r²SCAN run on oxygen vacancy with an added hydrogen atom near the interface of Al2O3 deposited on GaN(0001), amorphous Al2O3 on GaN(0001) (Ga face), interface no. 1, 2.7 Å from the interface into the Al2O3 (remark: one site in one model; includes a wider rearrangement of the stack; a lower structure may be missing; the passivant doesn't stay bonded at the defect; its depth differs with its charge; not checked against measurements) finished: binding energy (positive if bound) relative to interstitial H 5.1 Å into the amorphous Al2O3 (Fermi level at the VBM of GaN) = -1.54 eV, binding energy (positive if bound) relative to interstitial H 5.1 Å into the amorphous Al2O3 (Fermi level at mid-gap of GaN) = -1.54 eV